According to PET-MAD-S 1.6 (machine-learned potential), rhombohedral In5N2P2As (R3m) (+0.8% biaxial strain in the (0001) plane) has an energy relative to the unstrained cell of 1.177 meV/atom and a mean in-plane stress, positive in tension of 1.123 GPa.